First-principles data

According to r2SCAN+rVV10, t-phase Hf₀.₅Zr₀.₅O₂ (space group P42/nmc) with 6.25 cation% Y and 6.25 cation% Ta (in-plane cell vectors of the polar phase's (001) plane scaled by 0% biaxial strain, own orientation of lowest energy, one special quasi-random Hf₁₄Zr₁₄Y₂Ta₂O₆₄ cell) (remark: not checked against measurements) has a mean high-frequency relative permittivity of 4.89. According to LDA, tetragonal (P42/nmc) ZrO2 with Mg on 3.12% of the cation sites and compensating vacancies on 1.56% of the O sites (clamped to the polar phase's (111) plane at -1% biaxial strain, in its own lowest orientation, one quasi-random Zr31MgO63 cell) (remark: not checked against measurements) has a mean high-frequency relative permittivity of 5.51. At the r2SCAN+rVV10 level, tetragonal (P42/nmc) ZrO2 with Ga on 6.25% of the cation sites, Sc on 6.25% of the cation sites and compensating vacancies on 3.12% of the O sites (stress-free, one quasi-random Zr28Ga2Sc2O62 cell) (remark: not checked against measurements) shows a mean high-frequency relative permittivity of 5.01. At the PBEsol level, monoclinic (P21/c) Hf0.5Zr0.5O2 with Dy on 12.5% of the cation sites and compensating vacancies on 3.12% of the O sites (stress-free, one quasi-random Hf14Zr14Dy4O62 cell) (remark: not checked against measurements) shows a mean high-frequency relative permittivity of 4.98. According to PBEsol, tetragonal (P42/nmc) HfO2 with Y on 6.25% of the cation sites and Nb on 6.25% of the cation sites (stress-free, one quasi-random Hf28Y2Nb2O64 cell) (remark: not checked against measurements; the tetragonal cell is distorted, and is tetragonal only on average; the cell is held, and may deform if free) has a mean high-frequency relative permittivity of 5.21. According to LDA, HfO₂ in the tetragonal P42/nmc phase with 6.25% tin substitution on the cation sublattice (in-plane cell vectors of the polar phase's (111) plane scaled by -2% biaxial strain, own orientation of lowest energy, one special quasi-random Hf₃₀Sn₂O₆₄ cell) (remark: not checked against measurements; the tetragonal cell is distorted, and is tetragonal only on average) has a mean high-frequency relative permittivity of 5.04. According to r2SCAN, monoclinic (P21/c) ZrO2 with Al on 6.25% of the cation sites and W on 3.12% of the cation sites (stress-free, one quasi-random Zr29Al2WO64 cell) (remark: not checked against measurements) has a mean high-frequency relative permittivity of 4.82. According to r2SCAN+rVV10, polar orthorhombic (Pca2_1) HfO₂, La on 6.25% of cation sites, Si on 3.12% of cation sites, compensating O vacancies on 1.56% of O sites (stress-free, Hf₂₉La₂SiO₆₃ SQS supercell, one configuration) (remark: not checked against measurements; a more distorted form of the stress-free polar phase is lower) has a mean high-frequency relative permittivity of 4.63. At the HSE06 level, Sb-substituted m-phase Hf₀.₅Zr₀.₅O₂ (P21/c) with a Sb cation fraction of 18.8% and a compensating O-vacancy fraction of 4.69% (stress-free, Hf₁₃Zr₁₃Sb₆O₆₁ SQS supercell, one configuration) (remark: not checked against measurements) shows a mean high-frequency relative permittivity of 4.62. According to r2SCAN+rVV10, polar Pca2₁ HfO₂ containing Mg on 6.25% of cation sites together with compensating O-site vacancies on 3.12% of O sites (stress-free, Hf₃₀Mg₂O₆₂ SQS supercell, one configuration) (remark: not checked against measurements) has a mean high-frequency relative permittivity of 4.59. At the r2SCAN+rVV10 level, t-phase HfO₂ (space group P42/nmc) with 6.25 cation% Sc and 6.25 cation% Nb (stress-free, Hf₂₈Sc₂Nb₂O₆₄ SQS supercell, one configuration) (remark: not checked against measurements; the tetragonal cell is distorted, and is tetragonal only on average; the cell is held, and may deform if free) shows a mean high-frequency relative permittivity of 4.83. At the PBEsol level, tetragonal (P42/nmc) ZrO₂:Ni with Ni at a cation-site fraction of 3.12% and compensating V_O at an O-site fraction of 1.56% (stress-free, Zr₃₁NiO₆₃ SQS supercell, one configuration) (remark: not checked against measurements) shows a mean high-frequency relative permittivity of 5.62. According to LDA, P21/c monoclinic Hf₀.₅Zr₀.₅O₂ with cation-site Nb (12.5%) and anion-site N (6.25%) (stress-free, Hf₁₄Zr₁₄Nb₄O₆₀N₄ SQS supercell, one configuration) (remark: not checked against measurements) has a mean high-frequency relative permittivity of 5.64. According to PBEsol, P21/c monoclinic ZrO₂ with cation-site La (6.25%) and anion-site H (3.12%) (stress-free, Zr₃₀La₂O₆₂H₂ SQS supercell, one configuration) (remark: not checked against measurements) has a mean high-frequency relative permittivity of 5.31. According to r2SCAN+rVV10, polar o-Hf₀.₅Zr₀.₅O₂ co-doped with cation-site La (3.12%) and anion-site F (1.56%) (stress-free, Zr₁₆Hf₁₅LaO₆₃F SQS supercell, one configuration) (remark: not checked against measurements) has a mean high-frequency relative permittivity of 4.86. According to r2SCAN, ZrO₂, tetragonal, S.G. P42/nmc (coherent with the (011) plane of the polar phase at +1% biaxial strain, in its own most stable orientation) (remark: not checked against measurements) has a mean high-frequency relative permittivity of 5.03. At the r2SCAN level, Nb-doped polar orthorhombic (Pca2_1) ZrO₂ with Nb on 12.5% of the cation sites and compensating vacancies on 3.12% of the cation sites (stress-free, Zr₂₇Nb₄O₆₄ SQS supercell, one configuration) (remark: not checked against measurements) shows a mean high-frequency relative permittivity of 5.14. According to HSE06, Gd-substituted m-phase ZrO₂ (P21/c) with a Gd cation fraction of 6.25% and a compensating O-vacancy fraction of 1.56% (stress-free, Zr₃₀Gd₂O₆₃ SQS supercell, one configuration) (remark: not checked against measurements) has a mean high-frequency relative permittivity of 4.44. According to r2SCAN, monoclinic (P21/c) ZrO2 with Lu on 12.5% of the cation sites and Ta on 12.5% of the cation sites (stress-free, one quasi-random Zr24Lu4Ta4O64 cell) (remark: not checked against measurements) has a mean high-frequency relative permittivity of 4.85. According to PBEsol, ZrO₂ in the tetragonal P42/nmc phase with 6.25% germanium substitution on the cation sublattice (in-plane cell vectors of the polar phase's (111) plane scaled by -2% biaxial strain, own orientation of lowest energy, one special quasi-random Zr₃₀Ge₂O₆₄ cell) (remark: not checked against measurements) has a mean high-frequency relative permittivity of 5.46. According to LDA, polar Pca2₁ Hf₀.₅Zr₀.₅O₂ containing Tb on 12.5% of cation sites together with compensating O-site vacancies on 3.12% of O sites (stress-free, Hf₁₄Zr₁₄Tb₄O₆₂ SQS supercell, one configuration) (remark: not checked against measurements) has a mean high-frequency relative permittivity of 5.17. At the r2SCAN+rVV10 level, tetragonal (P42/nmc) Hf₀.₅Zr₀.₅O₂:Gd with Gd at a cation-site fraction of 6.25% and compensating V_O at an O-site fraction of 1.56% (in-plane cell vectors of the polar phase's (111) plane scaled by -1% biaxial strain, own orientation of lowest energy, one special quasi-random Hf₁₅Zr₁₅Gd₂O₆₃ cell) (remark: not checked against measurements; the tetragonal cell is distorted, and is tetragonal only on average) shows a mean high-frequency relative permittivity of 4.87. According to LDA, t-phase Hf₀.₅Zr₀.₅O₂ (space group P42/nmc) with 3.12 cation% Ga and 3.12 cation% Ta (stress-free, Hf₁₅Zr₁₅GaTaO₆₄ SQS supercell, one configuration) (remark: not checked against measurements) has a mean high-frequency relative permittivity of 5.41. At the r2SCAN+rVV10 level, La,Nb-codoped polar orthorhombic ZrO₂ (Pca2₁) with 3.12% La and 3.12% Nb on the cation sites (stress-free, Zr₃₀LaNbO₆₄ SQS supercell, one configuration) (remark: not checked against measurements) shows a mean high-frequency relative permittivity of 5.09. According to PBEsol, polar orthorhombic (Pca21) ZrO2 with Dy on 18.8% of the cation sites and compensating vacancies on 4.69% of the O sites (stress-free, one quasi-random Zr26Dy6O61 cell) (remark: not checked against measurements; the polar phase is strongly distorted; a more distorted form of the stress-free polar phase is lower) has a mean high-frequency relative permittivity of 5.25. At the PBEsol level, polar orthorhombic (Pca21) ZrO2 with Ba on 3.12% of the cation sites and Nb on 6.25% of the cation sites (stress-free, one quasi-random Zr29Nb2BaO64 cell) (remark: not checked against measurements) shows a mean high-frequency relative permittivity of 5.62. At the r2SCAN+rVV10 level, monoclinic (P21/c) Hf0.25Zr0.75O2 with Sr on 3.12% of the cation sites and compensating vacancies on 1.56% of the O sites (stress-free, one quasi-random Zr24Hf7SrO63 cell) (remark: not checked against measurements) shows a mean high-frequency relative permittivity of 4.76. According to r2SCAN, tetragonal (P42/nmc) Hf0.5Zr0.5O2 with S on 3.12% of the anion sites (stress-free, Hf₁₆Zr₁₆O₆₂S₂ SQS supercell, one configuration) (remark: not checked against measurements; the tetragonal cell is distorted, and is tetragonal only on average; the cell is held, and may deform if free) has a mean high-frequency relative permittivity of 5.01. According to r2SCAN, polar orthorhombic (Pca2_1) HfO₂, Y on 6.25% of cation sites, Si on 3.12% of cation sites, compensating O vacancies on 1.56% of O sites (stress-free, Hf₂₉Y₂SiO₆₃ SQS supercell, one configuration) (remark: not checked against measurements) has a mean high-frequency relative permittivity of 4.59. According to r2SCAN, monoclinic (P21/c) ZrO2 with Y on 6.25% of the cation sites, Si on 3.12% of the cation sites and compensating vacancies on 1.56% of the O sites (stress-free, one quasi-random Zr29Y2SiO63 cell) (remark: not checked against measurements) has a mean high-frequency relative permittivity of 4.69. According to LDA, Gd,Ta-codoped polar orthorhombic ZrO₂ (Pca2₁) with 12.5% Gd and 12.5% Ta on the cation sites (stress-free, Zr₂₄Gd₄Ta₄O₆₄ SQS supercell, one configuration) (remark: not checked against measurements) has a mean high-frequency relative permittivity of 5.50. At the LDA level, tetragonal (P42/nmc) HfO₂:Al with Al at a cation-site fraction of 6.25% and compensating V_O at an O-site fraction of 1.56% (in-plane cell vectors of the polar phase's (001) plane scaled by +2% biaxial strain, own orientation of lowest energy, one special quasi-random Hf₃₀Al₂O₆₃ cell) (remark: not checked against measurements; the tetragonal cell is distorted, and is tetragonal only on average) shows a mean high-frequency relative permittivity of 4.99.